First-principles data

With rev-vdW-DF2, we obtain for a two-quintuple-layer α-In₂Se₃ slab (tetrahedral sides away from the van der Waals gap) during interlayer slip from AbBcA-BaCcB to AbBcA-CbAaC (sites lettered from the bottom, anions in capitals) (remark: not checked against measurements; a layer's own planes slip at some shifts, so it may keep its form only by symmetry; sensitive to the choice of valence shells; a change to the β form may be easier than sliding) a barrier height along the sliding path of 23.88 meV per unit cell and a barrier height per unit area along the sliding path of 1.676 meV/Å^2.